Calculations on the gas-phase reaction W(OtBu)6 + NH3 → W(NH2)(OtBu)5 + tBuOH with transition-state theory on PBE0-D3(BJ) (remark: not checked against measurements; the barrier from the reactants' complex may be much higher) yield a log10 of the rate per molecule in s⁻¹ under 100 Pa of the co-reactant (200 °C) of -20.7, a log10 of the rate per molecule in s⁻¹ under 100 Pa of the co-reactant (300 °C) of -16.9 and a log10 of the rate per molecule in s⁻¹ under 100 Pa of the co-reactant (400 °C) of -14.3.
With transition-state theory on r²SCAN-D4//PBE0-D3(BJ), we obtain for the gas-phase reaction HfEt4 + H2O → HfEt3(OH) + C2H6 (remark: not checked against measurements; the reactants first form a complex; the barrier from the reactants' complex may be much higher) a log10 of the rate per molecule in s⁻¹ under 100 Pa of the co-reactant (200 °C) of 4.0, a log10 of the rate per molecule in s⁻¹ under 100 Pa of the co-reactant (300 °C) of 3.6 and a log10 of the rate per molecule in s⁻¹ under 100 Pa of the co-reactant (400 °C) of 3.4.
With transition-state theory on ωB97M(2)//PBE0-D3(BJ), we obtain for the gas-phase reaction Hf(NEtMe)4 + NH3 → Hf(NH2)(NEtMe)3 + HNEtMe (remark: not checked against measurements; the barrier from the reactants' complex may be much higher) a log10 of the rate per molecule in s⁻¹ under 100 Pa of the co-reactant (200 °C) of 0.3, a log10 of the rate per molecule in s⁻¹ under 100 Pa of the co-reactant (300 °C) of 0.6 and a log10 of the rate per molecule in s⁻¹ under 100 Pa of the co-reactant (400 °C) of 0.9.
With transition-state theory on CCSD(T)//PBE0-D3(BJ), we obtain for the gas-phase reaction SnI4 + H2S → SnI3(SH) + HI (remark: not checked against measurements; the barrier from the reactants' complex may be much higher) a log10 of the rate per molecule in s⁻¹ under 100 Pa of the co-reactant (200 °C) of -8.6, a log10 of the rate per molecule in s⁻¹ under 100 Pa of the co-reactant (300 °C) of -6.5 and a log10 of the rate per molecule in s⁻¹ under 100 Pa of the co-reactant (400 °C) of -5.1.